(11-20) face of 4H-SiC, initially bare, after uptake of 18.6 F per square nanometre, lateral cell area of 1.07 nm²
functional: rev-vdW-DF2//r2SCAN+rVV10
remark: a rebuilt layer, which a real surface needn't reach; r2SCAN+rVV10 missed its lab check on level shifts
shift of the vacuum level from the unmodified surface (against the potential deep in the slab): 1.51 eV

aqueous conversion of [Cu(C2H4NO2)3]⁻ (square pyramidal, doublet, ligand bound by 3 amine N and 2 carboxyl O) to [Cu(C2H4NO2)3(H2O)]⁻ (square pyramidal, doublet, ligand bound by 3 amine N and 1 carboxyl O), balanced by liquid water; ligand, in any protonation state: glycinate
functional: ωB97M-V/SMD//B3LYP-D4 with 12 explicit outer waters and a learned potential's vibrations
remark: not checked against measurements; unsure by about 10 kJ/mol
standard Gibbs energy change at 25 °C: 24.0 kJ/mol

gas-phase reaction MoCl4(NCMe)2 → MoCl3(NCMe)2 + Cl, NCMe: acetonitrile
functional: a collision-limit estimate on ωB97M-V//PBE0-D3(BJ)
remark: not checked against measurements; a ground state's spin is unsure
log10 of an upper bound on the high-pressure rate constant in s⁻¹ (200 °C): -12.3
log10 of an upper bound on the high-pressure rate constant in s⁻¹ (300 °C): -7.2
log10 of an upper bound on the high-pressure rate constant in s⁻¹ (400 °C): -3.5

p(2×1)-O/Mo(110) (0.5 ML, threefold hollow), surface Mo atom (bonded to 2 O and 10 Mo, and to N of the adsorbate; 1.0 Å below the adsorbate-free surface's top heavy atom) beside intact adsorbed Hf(NEtMe)4, coverage = 0.55/nm2
functional: r2SCAN+rVV10
remark: at best metastable, as a reacted form is lower
shortest bond length Mo-O: 2.08 Å
longest bond length Mo-O: 2.12 Å
shortest bond length Mo-Mo: 2.53 Å
longest bond length Mo-Mo: 3.32 Å
bond length Mo-N (to the adsorbate): 2.42 Å

α-cristobalite SiO$_{2}$(101) surface with 4.9 single silanol groups per nm², band of the antisymmetric Si-C stretch of CH3 bonded to Si (mixed with the rock of CH3 bonded to Si; one mode per cell) at the reacting site after the step O-H* + SiMe3(NMe2) → O-SiMe3* + HNMe2, lateral cell size 1.6 nm²
functional: DFT (PBEsol)
remark: such values missed their lab check in r2SCAN+rVV10; the product may have lower forms; less sure, as it couples to atoms that were held
harmonic wavenumber: 674 cm-1

amorphous indium gallium zinc oxide with an atomic ratio of In:Ga:Zn = 2:1:1, In atom (bonded to 7 O; 3.75 Å from the defect) at an O vacancy holding one H (charge -1; as H on metal; the missing O was bonded to 3 In and 1 Zn; nearest metals Zn at 1.7 Å, In at 1.9 Å, In at 2.0 Å, In at 2.4 Å and Ga at 3.7 Å)
functional: LAK on r2SCAN geometries
remark: such values missed their lab check, which had only other elements; a learned potential made the glass; it may ionize in a larger cell; metals trap two of the electrons, and in HSE06 such forms are almost never as stable as charge +1
quadrupole coupling C_Q of ¹¹⁵In: -120 MHz

amorphous In-Ga-Zn oxide (In:Ga:Zn = 1:2:1), O atom (neighbours Ga at 1.82 Å (which has 3 O), Ga at 1.87 Å (4 O), In at 2.38 Å (5 O); 2.36 Å from the defect) at an O vacancy holding one H (charge +1; as H on metal; the missing O was bonded to 1 In and 2 Ga; nearest metals Ga at 1.9 Å, In at 2.1 Å, Ga at 2.4 Å, Zn at 2.8 Å and In at 3.6 Å)
functional: HSE06 ΔSCF on r2SCAN geometries
remark: not checked against measurements; a learned potential made the glass; without the cell's charged background, about 0.2 eV higher per unit of positive charge
core-level O 1s binding-energy shift (relative to its element's mean in the defect-free film): 0.80 eV

Si(100)-(2×1), with one H on each dimer atom, etch step (*Si)2(*SiH)Si• + CH3Cl(g) → (*Si)2(*SiH)SiCl + CH3(g) (the dangling bond taking Cl from CH3Cl), 1.18 nm² cell
functional: HSE06-D3(BJ)//r2SCAN+rVV10
remark: its k-points omit Γ, so the gap may be too wide
calculated gap of the thin slab with its surface states (before the step): 1.47 eV
highest occupied level of the slab (before the step, relative to vacuum): -5.29 eV
lowest unoccupied level of the slab (before the step, relative to vacuum): -3.82 eV
calculated gap of the thin slab with its surface states (at the transition state): 1.31 eV
calculated gap of the thin slab with its surface states (after the step, with any gaseous product gone): 2.10 eV
highest occupied level of the slab (after the step, with any gaseous product gone, relative to vacuum): -5.71 eV